Simulation summary

| compound | case | method | remark | result |
|---|---|---|---|---|
| a-InGaZnO4 obtained at a quenching rate of 270 K ps⁻¹ | In atom (bonded to 6 O; 3.69 Å from the defect) at interstitial H (charge -1; as H on metal; nearest metals Ga at 1.6 Å, Zn at 2.5 Å, Zn at 2.8 Å, Ga at 3.1 Å and Ga at 3.2 Å) | r²SCAN | such values missed their lab check, which had only other elements; a learned potential made the glass; usually not the lowest form at this charge; the sign means little, as η is near 1 | ¹¹⁵In NMR quadrupolar coupling parameter C_Q 163 MHz; asymmetry parameter of the nuclear quadrupole interaction 0.90 |
| amorphous ternary oxide containing indium and gallium in a mole ratio of 3 to 1 | In atom (bonded to 6 O; 2.63 Å from the defect) at interstitial H (charge +1; as a hydroxyl; nearest metals Ga at 2.4 Å, In at 2.5 Å, Ga at 2.5 Å, In at 2.5 Å and In at 2.6 Å) | HSE06 on r²SCAN geometries | such values missed their lab check, which had only other elements; a learned potential made the glass; the structure isn't a minimum in HSE06 | ¹¹⁵In NMR quadrupolar coupling parameter C_Q 284 MHz |
| amorphous ternary oxide containing indium and zinc in a mole ratio of 1 to 2 | In atom (bonded to 6 O; 3.66 Å from the defect) at an O vacancy (charge +2; the missing O was bonded to 1 In and 3 Zn; nearest metals Zn at 2.0 Å, Zn at 2.2 Å, In at 2.4 Å, Zn at 2.7 Å and Zn at 3.3 Å) | HSE06 on r²SCAN geometries | such values missed their lab check, which had only other elements; a learned potential made the glass; includes a lasting rearrangement of the glass | ¹¹⁵In NMR quadrupolar coupling parameter C_Q 152 MHz |
| In-Ga-Zn oxide (amorphous, 10:1:1 metal atomic ratio) | In atom (bonded to 5 O at 2.04 to 2.18 Å), defect-free, melt-quenched sample 3 | LAK on r²SCAN geometries | such values missed their lab check, which had only other elements; a learned potential made the glass | ¹¹⁵In NMR quadrupolar coupling parameter C_Q 235 MHz |
| amorphous In2O3 | In atom (bonded to 6 O; 3.75 Å from the defect) at an O vacancy (charge 0; the missing O was bonded to 4 In; nearest metals In at 1.8 Å, In at 2.2 Å, In at 2.9 Å, In at 3.0 Å and In at 3.1 Å) | LAK on r²SCAN geometries | such values missed their lab check, which had only other elements; a learned potential made the glass; it may ionize in a larger cell; includes a lasting rearrangement of the glass | ¹¹⁵In NMR quadrupolar coupling parameter C_Q -158 MHz |
| In-Ga-Zn oxide (amorphous, 5:1:6 metal atomic ratio) | In atom (bonded to 6 O at 2.19 to 2.42 Å), defect-free, melt-quenched sample 3 | LAK on r²SCAN geometries | such values missed their lab check, which had only other elements; a learned potential made the glass | ¹¹⁵In NMR quadrupolar coupling parameter C_Q 106 MHz |
| In-Ga-Zn oxide (amorphous, 3:1:2 metal atomic ratio) | In atom (bonded to 5 O; 2.90 Å from the defect) at interstitial H (charge +1; as a hydroxyl; nearest metals Zn at 2.5 Å, Ga at 2.5 Å, In at 2.6 Å, In at 2.8 Å and In at 2.9 Å) | LAK on r²SCAN geometries | such values missed their lab check, which had only other elements; a learned potential made the glass | ¹¹⁵In NMR quadrupolar coupling parameter C_Q -311 MHz |
| In-Ga-Zn oxide (amorphous, 2:1:1 metal atomic ratio) | In atom (bonded to 6 O; to 5 O without the defect; 3.17 Å from the defect) at interstitial H (charge -1; as a hydroxyl; nearest metals In at 2.7 Å, In at 2.8 Å, In at 2.9 Å, Ga at 2.9 Å and Ga at 2.9 Å) | LAK on r²SCAN geometries | such values missed their lab check, which had only other elements; a learned potential made the glass; metals trap two of the electrons, and in HSE06 such forms are almost never as stable as charge +1; includes a lasting rearrangement of the glass | ¹¹⁵In NMR quadrupolar coupling parameter C_Q -89 MHz |